Computed values

## Sc2H3F3 [R32], O-for-F substitution (O_F), on 1 of 12 sublattice sites
PBE results
mean distance from the doped site to its 2 nearest neighbours: 1.873 Å
change in volume per atom: -6.130 %

## cubic perovskite KNiF3 [Pm-3m], O-for-F substitution (O_F), doped with 16.7% oxygen
PBE results
remark: not the ground state
mean distance from the doped site to its 2 nearest neighbours: 1.771 Å
change in volume per atom: -2.510 %

## InTe [I4/mcm], Br substituting for Te, 1 in 16
PBEsol results
mean distance from the doped site to its 2 nearest neighbours: 2.822 Å
change in volume per atom: -0.263 %

## trigonal Te [P3221], Sb substituting for Te, 3.7% Sb
PBE+D3(BJ) results
remark: doubtful
mean distance from the doped site to its 2 nearest neighbours: 2.941 Å
change in volume per atom: 2.495 %

## LaScTa2O8 [P1], P-for-O substitution (P_O) (site 3 of 8), on 1 of 16 sublattice sites
PBEsol results
mean distance from the doped site to its 2 nearest neighbours: 2.530 Å
change in volume per atom: -0.339 %

## CaCdPCl [Pmm2], S substituting for Cl, 25% S
PBE results
remark: doubtful
mean distance from the doped site to its 2 nearest neighbours: 2.614 Å

## AgAuO [Cmme], Mg-for-Au substitution (Mg_Au), on 1 of 8 sublattice sites
PBEsol results
mean distance from the doped site to its 2 nearest neighbours: 1.963 Å
change in volume per atom: -4.566 %

## Ba2YCu3O8 [P4/mmm], S-for-O substitution (S_O) (site 1 of 3), doped with 12.5% sulfur
r2SCAN results
mean distance from the doped site to its 2 nearest neighbours: 2.364 Å
change in volume per atom: 6.867 %